Computed values

When a Ga atom (with a share of the trapped electrons; neighbours O at 1.84, 1.84 and 1.87 Å; nearest metal Ga at 2.39 Å; 1.76 Å from the defect) at an O vacancy with one H 2.2 Å away (charge -1; as H on metal; the missing O was bonded to 2 Ga and 1 Zn; the metals nearest to the vacant site are Ga at 1.6 Å, Ga at 1.7 Å, Zn at 2.4 Å, Ga at 3.0 Å and Ga at 3.1 Å) in amorphous Ga-Zn-O with Ga:Zn = 5:1 is calculated with LAK ΔSCF on r2SCAN geometries (remark: not checked against measurements; a learned potential made the glass; metals trap two of the electrons; without the cell's charged background, about 0.2 eV higher per unit of positive charge), the gallium 2p core-level binding energy minus its mean value in the film without defects is -0.72 eV. When an O atom (neighbours Ga at 1.88 Å (which has 4 O), Ga at 1.91 Å (4 O), Ga at 2.20 Å (5 O), Ga at 2.20 Å (6 O); 3.96 Å from the defect) at an O vacancy holding one H (charge +1; as H on metal; the missing O was bonded to 3 Ga; nearest metals Ga at 1.8 Å, Ga at 2.1 Å, Ga at 2.4 Å, Ga at 3.2 Å and Ga at 3.5 Å) in amorphous Ga2O3 is calculated with r2SCAN meta-GGA (remark: not checked against measurements; a learned potential made the glass; without the cell's charged background, about 0.2 eV higher per unit of positive charge; with the core hole its sign may differ), the initial-state contribution to the O 1s binding energy shift from the average over O atoms in the defect-free film is 0.60 eV and the initial-state chemical shift of the O 1s XPS binding energy from the same atom's defect-free value is 0.90 eV. When an O atom (bonded to 1 In and 2 Ga; 2.17 Å from the defect) at interstitial H (charge -1; as H on metal; nearest metals In at 1.7 Å, Ga at 2.5 Å, Ga at 3.1 Å, Ga at 3.1 Å and In at 3.2 Å) in amorphous In-Ga-Zn-O (In:Ga:Zn = 1:2:1) is calculated with r2SCAN meta-GGA (remark: not checked against measurements; a learned potential made the glass; usually not the lowest form at this charge; without the cell's charged background, about 0.2 eV higher per unit of positive charge; with the core hole its sign may differ), the initial-state contribution to the O 1s binding energy shift from the average over O atoms in the defect-free film is -0.16 eV and the initial-state chemical shift of the O 1s XPS binding energy from the same atom's defect-free value is -0.44 eV. When Sc on Be's site in wurtzite BeO (P63mc) (in the growth that favours it most, with chemical potentials relative to the elements of -0.91 eV for Sc and -0.12 eV for Be) is calculated with r2SCAN with HSE06 band edges (remark: not converged with the cell's size; an unsure finite-size correction; not checked against measurements), the E_f(q = -3, EF = E_VBM) is 31.38 eV, the E_f(q = -4, EF = E_VBM) is 41.28 eV and the E_f(q = -5, EF = E_VBM) is 50.81 eV. When the reaction CH3OH* → CH3* + OH* on Rh(111) precovered with 1.3 hfac per nm² (1.57 nm² cell, hfac: hexafluoroacetylacetonate) is calculated with RPBE//rev-vdW-DF2 (remark: the barrier may be too high, as the path starts above the reactants' lowest state), the activation energy from the adsorbed reactant is 2.18 eV, the Ea of the reverse step, with the products adsorbed apart as the reference is 1.85 eV and the transition-state energy referenced to the vapour-phase reactant is 1.83 eV. We ran transition-state theory on r2SCAN+rVV10 on the reaction Ge-O-H* + GaMe3 → Ge-O-GaMe2* + CH4 (next cycle's ligand exchange; following O-H* + GeCl4 → O-GeCl3* + HCl and then O-GeCl3* + H2O → O-GeCl2(OH)* + HCl and then O-GeCl2(OH)* + H2O → O-GeCl(OH)2* + HCl and then O-GeCl(OH)2* + H2O → O-Ge(OH)3* + HCl; the grafted Ge is bonded to one O of the surface) on (101) surface of α-cristobalite SiO2 with 4.9 Q³ silanols per nm² (simulation cell of area 1.63 nm²) (remark: this method missed its lab check on barriers) and found that its log10 k for the surface reaction of the adsorbed reactant (k in s⁻¹, 300 °C) is 7.0 and its log10 k for the surface reaction of the adsorbed reactant (k in s⁻¹, 400 °C) is 7.9. When an O atom (bonded to 4 In; 2.84 Å from the defect) at an O vacancy (charge +2; the missing O was bonded to 3 In; nearest metals In at 2.4 Å, In at 2.5 Å, Zn at 2.8 Å, In at 3.2 Å and In at 3.4 Å) in amorphous In-Zn-O with In:Zn = 2:1 is calculated with r2SCAN meta-GGA (remark: such values missed their lab check; a learned potential made the glass), the ¹⁷O QCC (C_Q) is 3.60 MHz and the quadrupolar asymmetry is 0.69. When a Ge DB (Ge_2Si back-bonded) near SiO2/relaxed Si0.25Ge0.75(001) (0.5 Å into the Si0.25Ge0.75 from interface 2, total charge 0, reaction: Ge-H + H2O → Ge-OH + H2) is calculated with HISS (remark: one path at one site in one model; not checked against measurements), the ETS − EIS is 2.20 eV.